Calculated properties

Calculations on Ga3SrGe (space group I4mm) with r²SCAN+rVV10 yield an elongation of the equilibrium shape of 1.03, a flatness of the equilibrium shape of 1, a share of the equilibrium shape on its main form of face of 39 %, a mean surface energy of the equilibrium shape of 0.77 J/m², a formation energy of a 5 nm particle of -0.295 eV per atom and a sphericity of the equilibrium shape of 0.94.

Calculations on Tb2Pt6Al (space group C2/m) with r²SCAN+rVV10 yield an elongation of the equilibrium shape of 1.02, a flatness of the equilibrium shape of 1.513, a share of the equilibrium shape on its main form of face of 32 %, a mean surface energy of the equilibrium shape of 1.77 J/m², a formation energy of a 5 nm particle of -0.900 eV per atom and a sphericity of the equilibrium shape of 0.92.

With r2SCAN, we obtain for GaCoFe3 (space group Cm) an elongation of the equilibrium shape of 1.04, a flatness of the equilibrium shape of 1.07, a mean surface energy of the equilibrium shape of 2.09 J/m², a formation energy of a 5 nm particle of 0.081 eV per atom and a sphericity of the equilibrium shape of 0.95.

With r2SCAN, we obtain for LiHfS2 (space group R3m) an elongation of the equilibrium shape of 1, a flatness of the equilibrium shape of 1.45, a share of the equilibrium shape on its main form of face of 46 %, a mean surface energy of the equilibrium shape of 0.52 J/m², a formation energy of a 5 nm particle of -1.571 eV per atom and a sphericity of the equilibrium shape of 0.87.

With r²SCAN+rVV10, we obtain for ZrGe2O6 (space group P-31m) an elongation of the equilibrium shape of 1, a flatness of the equilibrium shape of 1.09, a share of the equilibrium shape on its main form of face of 63 %, a mean surface energy of the equilibrium shape of 1.54 J/m², a formation energy of a 5 nm particle of -2.384 eV per atom and a sphericity of the equilibrium shape of 0.94.

With r²SCAN+rVV10, we obtain for YTlSe2 (space group R-3m) an elongation of the equilibrium shape of 1, a flatness of the equilibrium shape of 1.671, a share of the equilibrium shape on its main form of face of 51 %, a mean surface energy of the equilibrium shape of 0.46 J/m², a formation energy of a 5 nm particle of -1.491 eV per atom and a sphericity of the equilibrium shape of 0.85.

Calculations on TlAuO2 (space group R-3m) with r²SCAN+rVV10 yield an elongation of the equilibrium shape of 1.55, a flatness of the equilibrium shape of 1, a share of the equilibrium shape on its main form of face of 62 %, a mean surface energy of the equilibrium shape of 0.799 J/m², a formation energy of a 5 nm particle of -0.411 eV per atom and a sphericity of the equilibrium shape of 0.88.

Calculations on SnHg2Se4 (space group I-4) with r²SCAN+rVV10 yield an elongation of the equilibrium shape of 1, a flatness of the equilibrium shape of 1.26, a mean surface energy of the equilibrium shape of 0.46 J/m², a formation energy of a 5 nm particle of -0.218 eV per atom and a sphericity of the equilibrium shape of 0.94.

With r²SCAN+rVV10, we obtain for GaSr3Ge3 (space group C2/m) an elongation of the equilibrium shape of 1.07, a flatness of the equilibrium shape of 1.39, a share of the equilibrium shape on its main form of face of 37 %, a mean surface energy of the equilibrium shape of 0.67 J/m², a formation energy of a 5 nm particle of -0.503 eV per atom and a sphericity of the equilibrium shape of 0.89.

With r²SCAN+rVV10, we obtain for Sc2SbTe (space group R-3m) an elongation of the equilibrium shape of 1, a flatness of the equilibrium shape of 1.01, a share of the equilibrium shape on its main form of face of 97 %, a mean surface energy of the equilibrium shape of 0.652 J/m², a formation energy of a 5 nm particle of -1.100 eV per atom and a sphericity of the equilibrium shape of 0.81.

With r²SCAN+rVV10, we obtain for Cu2LaSb2 (space group Cmcm) an elongation of the equilibrium shape of 1.05, a flatness of the equilibrium shape of 1.01, a mean surface energy of the equilibrium shape of 1.014 J/m², a formation energy of a 5 nm particle of -0.445 eV per atom and a sphericity of the equilibrium shape of 0.95.

With r²SCAN+rVV10, we obtain for Rh2Ca2Sb (space group C2/c) an elongation of the equilibrium shape of 1.1, a flatness of the equilibrium shape of 1.009, a share of the equilibrium shape on its main form of face of 21 %, a mean surface energy of the equilibrium shape of 1.22 J/m², a formation energy of a 5 nm particle of -0.541 eV per atom and a sphericity of the equilibrium shape of 0.95.

Calculations on HfAu (space group P4/nmm) with r2SCAN yield an elongation of the equilibrium shape of 1, a flatness of the equilibrium shape of 1.09, a share of the equilibrium shape on its main form of face of 38.9 %, a mean surface energy of the equilibrium shape of 1.73 J/m², a formation energy of a 5 nm particle of -0.315 eV per atom and a sphericity of the equilibrium shape of 0.93.

With r²SCAN+rVV10, we obtain for AuKS (space group Cmcm) (remark: with most of the surface rearranged) an elongation of the equilibrium shape of 1.206, a flatness of the equilibrium shape of 1.14, a share of the equilibrium shape on its main form of face of 23 %, a mean surface energy of the equilibrium shape of 0.39 J/m², a formation energy of a 5 nm particle of -0.760 eV per atom and a sphericity of the equilibrium shape of 0.93.

Calculations on ScNaP2O7 (space group P2_1/c) with r²SCAN+rVV10 yield an elongation of the equilibrium shape of 1.17, a flatness of the equilibrium shape of 1.078, a share of the equilibrium shape on its main form of face of 53 %, a mean surface energy of the equilibrium shape of 0.84 J/m², a formation energy of a 5 nm particle of -2.781 eV per atom and a sphericity of the equilibrium shape of 0.85.

Calculations on Ga3PdSr (space group Cmcm) with r2SCAN yield an elongation of the equilibrium shape of 1, a flatness of the equilibrium shape of 1.032, a share of the equilibrium shape on its main form of face of 31 %, a mean surface energy of the equilibrium shape of 0.97 J/m², a formation energy of a 5 nm particle of -0.505 eV per atom and a sphericity of the equilibrium shape of 0.95.

Calculations on pyroxmangite (MnSiO3) with r²SCAN+U yield an elongation of the equilibrium shape of 1.532, a flatness of the equilibrium shape of 1.37, a share of the equilibrium shape on its main form of face of 31 %, a mean surface energy of the equilibrium shape of 0.97 J/m² and a formation energy of a 5 nm particle of -2.609 eV per atom.

Calculations on Ni5Pt6 (space group P1) with r2SCAN yield an elongation of the equilibrium shape of 1.028, a flatness of the equilibrium shape of 1.01, a mean surface energy of the equilibrium shape of 1.82 J/m², a formation energy of a 5 nm particle of 0.120 eV per atom and a sphericity of the equilibrium shape of 0.91.

With r2SCAN, we obtain for ZrCu6Si2 (space group P4/mmm) an elongation of the equilibrium shape of 1, a flatness of the equilibrium shape of 1.06, a share of the equilibrium shape on its main form of face of 35 %, a mean surface energy of the equilibrium shape of 1.573 J/m², a formation energy of a 5 nm particle of -0.095 eV per atom and a sphericity of the equilibrium shape of 0.95.

Calculations on In4BiAs3 (space group P-43m) with r²SCAN+rVV10 yield an elongation of the equilibrium shape of 1, a flatness of the equilibrium shape of 1, a share of the equilibrium shape on its main form of face of 94 %, a mean surface energy of the equilibrium shape of 0.574 J/m², a formation energy of a 5 nm particle of -0.101 eV per atom and a sphericity of the equilibrium shape of 0.92.

Calculations on GaNi2 (space group P6_3/mmc) with r2SCAN yield an elongation of the equilibrium shape of 1, a flatness of the equilibrium shape of 1.083, a share of the equilibrium shape on its main form of face of 40 %, a mean surface energy of the equilibrium shape of 1.85 J/m², a formation energy of a 5 nm particle of -0.136 eV per atom and a sphericity of the equilibrium shape of 0.97.

Calculations on famatinite Cu3SbS4 (space group I-42m) with r²SCAN+rVV10 yield an elongation of the equilibrium shape of 1, a flatness of the equilibrium shape of 1.04, a share of the equilibrium shape on its main form of face of 49 %, a mean surface energy of the equilibrium shape of 0.488 J/m², a formation energy of a 5 nm particle of -0.234 eV per atom and a sphericity of the equilibrium shape of 0.93.

Calculations on AlIn7P8 (space group F-43m) with r²SCAN+rVV10 yield an elongation of the equilibrium shape of 1, a flatness of the equilibrium shape of 1, a share of the equilibrium shape on its main form of face of 91 %, a mean surface energy of the equilibrium shape of 0.89 J/m², a formation energy of a 5 nm particle of -0.210 eV per atom and a sphericity of the equilibrium shape of 0.924.

With r²SCAN+rVV10, we obtain for CdBeGe2P4 (space group I-4) an elongation of the equilibrium shape of 1.16, a flatness of the equilibrium shape of 1, a share of the equilibrium shape on its main form of face of 33 %, a mean surface energy of the equilibrium shape of 0.99 J/m², a formation energy of a 5 nm particle of -0.054 eV per atom and a sphericity of the equilibrium shape of 0.95.

With r²SCAN+rVV10, we obtain for In6PtSr (space group P4/mmm) an elongation of the equilibrium shape of 1, a flatness of the equilibrium shape of 1.17, a share of the equilibrium shape on its main form of face of 38 %, a mean surface energy of the equilibrium shape of 0.819 J/m², a formation energy of a 5 nm particle of -0.306 eV per atom and a sphericity of the equilibrium shape of 0.95.

Calculations on Au5Ba (space group P6/mmm) with r²SCAN+rVV10 yield an elongation of the equilibrium shape of 1.16, a flatness of the equilibrium shape of 1, a share of the equilibrium shape on its main form of face of 37 %, a mean surface energy of the equilibrium shape of 0.986 J/m², a formation energy of a 5 nm particle of -0.296 eV per atom and a sphericity of the equilibrium shape of 0.96.

Calculations on Ir5Mn3 (space group Cmmm) with r2SCAN yield an elongation of the equilibrium shape of 1.01, a flatness of the equilibrium shape of 1.01, a mean surface energy of the equilibrium shape of 2.38 J/m², a formation energy of a 5 nm particle of -0.058 eV per atom and a sphericity of the equilibrium shape of 0.92.

Calculations on Ga3Ho (space group P6_3/mmc) with r²SCAN+rVV10 yield an elongation of the equilibrium shape of 1, a flatness of the equilibrium shape of 1.05, a mean surface energy of the equilibrium shape of 1.29 J/m², a formation energy of a 5 nm particle of -0.405 eV per atom and a sphericity of the equilibrium shape of 0.97.

Calculations on Zr6ScN8 (space group Fm-3m) with r2SCAN yield an elongation of the equilibrium shape of 1, a flatness of the equilibrium shape of 1, a mean surface energy of the equilibrium shape of 1.488 J/m² and a formation energy of a 5 nm particle of -1.728 eV per atom.

With r²SCAN+rVV10, we obtain for La2NaSe3 (space group P-3m1) an elongation of the equilibrium shape of 1, a flatness of the equilibrium shape of 1.33, a share of the equilibrium shape on its main form of face of 75 %, a mean surface energy of the equilibrium shape of 0.58 J/m², a formation energy of a 5 nm particle of -1.941 eV per atom and a sphericity of the equilibrium shape of 0.84.

Calculations on orthorhombic W3Y2O12 with r2SCAN (remark: with most of the surface rearranged) yield an elongation of the equilibrium shape of 1.06, a flatness of the equilibrium shape of 1.29, a mean surface energy of the equilibrium shape of 0.52 J/m² and a formation energy of a 5 nm particle of -2.754 eV per atom.

With r²SCAN+rVV10, we obtain for CrYB4 (space group Pbam) an elongation of the equilibrium shape of 1.028, a flatness of the equilibrium shape of 1.02, a share of the equilibrium shape on its main form of face of 30 %, a mean surface energy of the equilibrium shape of 2.97 J/m², a formation energy of a 5 nm particle of -0.488 eV per atom and a sphericity of the equilibrium shape of 0.95.